Ba2ZnTe2F2 [P-4m2]
functional: r2SCAN+rVV10
B0: 47 GPa

orthorhombic VNiPd [Pmmn]
functional: r2SCAN meta-GGA
D(EF): 0.68 per eV per atom

tetragonal LiYOTe [P4/nmm]
functional: r2SCAN meta-GGA
avg. Bader vol. (Li): 3.7 Å3
avg. Bader vol. (Y): 14.2 Å3
avg. Bader vol. (O): 13.5 Å3
avg. Bader vol. (Te): 46.3 Å3

orthorhombic Ca3Ag2 [Immm]
functional: r2SCAN meta-GGA
avg. Bader vol. (Ca): 18.0 Å3
avg. Bader vol. (Ag): 46.0 Å3

KAl(NH2)4 [C2221]
functional: r2SCAN meta-GGA
E above hull: 0.0 meV atom⁻¹
atomisation energy per atom: 3.59 eV/atom
ρ: 1.53 g/cc
observed: KAl(NH2)4 (α, orthorhombic): density = 1.47 g/cm³ (calculated from X-ray cell)

tetragonal LaAg3Zn [I4mm]
functional: r2SCAN meta-GGA
minimum Ag–Zn interatomic distance: 2.59 Å
minimum La–Ag interatomic distance: 3.27 Å

monoclinic CH3OSCl [P21/c]
functional: r2SCAN+rVV10
conduction-band density-of-states effective mass: 1.4 mₑ
conduction-band effective DOS at 300 K: 4.3e+19 cm^-3
splitting between the lowest and second-lowest conduction bands: 0.07 eV
hole effective mass: 1.8 mₑ
m*_DOS,h: 2.1 mₑ
valence-band effective DOS at 300 K: 7.5e+19 cm^-3

monoclinic Tl2Se5 [C2/m]
functional: r2SCAN+rVV10
E_form: -0.19 eV/atom

PuOsB2 [Pnma]
functional: r2SCAN meta-GGA
D(EF): 0.43 per eV per atom

monoclinic Rb2Li2HfSe4 [C2/m]
functional: r2SCAN+rVV10
conduction-band density-of-states effective mass: 1.7 mₑ
conduction-band effective DOS at 300 K: 5.8e+19 cm^-3
splitting between the lowest and second-lowest conduction bands: 1.37 eV
hole effective mass: 0.73 mₑ
m*_DOS,h: 1.8 mₑ
valence-band effective DOS at 300 K: 6.1e+19 cm^-3

monoclinic Tl4AsI7 [C2/m]
functional: r2SCAN+rVV10
avg. Bader vol. (Tl): 34.4 Å3
avg. Bader vol. (As): 17.9 Å3
avg. Bader vol. (I): 45.1 Å3

tetragonal NbRh2Pt6 [P42/mnm]
functional: r2SCAN meta-GGA
volume: 15.1 A^3/atom

monoclinic Li2Sc2TiS6 [C2/m]
functional: r2SCAN meta-GGA
volume: 18.9 A^3/atom

trigonal Fr3AmSb2O6 [P-3m1]
functional: r2SCAN meta-GGA
E above hull: 0.0 meV atom⁻¹
ρ: 7.21 g/cc
SOC-corrected formation energy: -1.948 eV/atom

tetragonal Sc2Ni9Sn [P4/mmm]
functional: r2SCAN meta-GGA
hyperbolic spectral bandwidth Δ(ħω): 0.00 eV
average interband ε₂ between 800 and 2500 nm: 46

Cd4PoSe3 [Pmm2]
functional: r2SCAN+rVV10 shifted to the HSE06 gap
real part of the refractive index for E ∥ a at 589 nm: 2.80
refractive index n along [010] at λ = 589 nm: 2.83
refractive index nc at 589 nm: 2.84

orthorhombic TaCoNi14 [Amm2]
functional: r2SCAN meta-GGA
principal EFG component Vzz at the Ta site: -6.23 ×10²¹ V/m²
(Vxx − Vyy)/Vzz at the Ta site: 0.24
absolute value of the nuclear quadrupole coupling constant of tantalum: 478 MHz
max. NQR freq. (Ta): 102 MHz
principal EFG component Vzz at the Co site: 1.42 ×10²¹ V/m²
(Vxx − Vyy)/Vzz at the Co site: 0.19

triclinic AgAuI6 [P-1]
functional: r2SCAN+rVV10
calculated SOC-corrected minimum direct gap: 0.67 eV

tetragonal Sc12AgAl3 [P4/mmm]
functional: r2SCAN meta-GGA
ρλ along the worst axis: 35.2 ×10⁻¹⁶ Ω m²
spin polarization P of the electric current: 5 %

Ba5Bi3O11 [Amm2]
functional: r2SCAN meta-GGA
minimum Bi–O interatomic distance: 2.08 Å
minimum Ba–O interatomic distance: 2.41 Å

tetragonal NiPtIn4 [P4/mmm]
functional: r2SCAN meta-GGA
bare Drude plasma energy: 7.27 eV
minimum unscreened ħω_p over polarizations: 7.03 eV
lowest plasmon energy: 12.63 eV
plasmonic quality factor −ε1/ε2 at 633 nm: 0.47
αs (opaque sample): 28 %
daylight transmission at 10 nm thickness: 33 %

orthorhombic Sr2PtCu3 [Pmm2]
functional: r2SCAN meta-GGA
E_form: -0.30 eV/atom

CaAg2V4O12 [P4/nbm]
functional: r2SCAN with spin–orbit coupling
spin-orbit-induced spin splitting in the valence band: 0.00 meV
spin-splitting parameter α of the valence band: 0.00 eV Å
conduction-band spin splitting Δc: 0.00 meV
k-linear conduction-band spin-splitting coefficient: 0.00 eV Å

rhombohedral KGdTe2 [R-3m]
functional: r2SCAN+rVV10
electron mass m* in the basal (ab) plane: 0.55 mₑ
me* along c: 0.86 mₑ